Calculated properties

La3Na3K2O7 in R3m, No. 160 by r²SCAN => formation energy -2.52 eV per atom
GaScSeS2 in P-3m1, No. 164 by r2SCAN+rVV10 => magnetic moment 0.00 μB per atom
Pt2LuCa in Pm-3m, No. 221 by r²SCAN => volume 20.3 Å³ per atom
GaAs–GaP alloy (20% GaP) doped with Be to 10^19.5 cm⁻³ and grown at 1000 °C at anion share 0.4 by HSE (33% exact exchange) defect energies in mass action => log10 of the holes per cm³ 19.29, supersaturation -0.242 eV
Co2PtCu in R-3m by r²SCAN => formation energy -0.12 eV per atom
Pt5AuSn2 in I4mm by r²SCAN => magnetic moment 0.00 μB per atom
Ag4Ba5Ge4 in Immm, No. 71 by GGA-PBE => volume 30.8 Å³ per atom
D1a Ni4Mo by r2SCAN+rVV10 => formation energy -0.04 eV per atom
RhCuK2Cl6 in R-3, No. 148 by rev-vdW-DF2 => computed least direct gap 0.64 eV
BeZn3S4 in R3m, No. 160 by HSE06 => computed band gap 3.88 eV
Ra5Cl2F8 in I4/mmm, No. 139 by r²SCAN => density 6.44 g/cm³, energy above competing phases 2 meV/atom, cohesive energy 4.97 eV/atom
Pt5SiSb2 in I4/mcm, No. 140, (211) surface by r²SCAN => surface energy 0.25 J/m²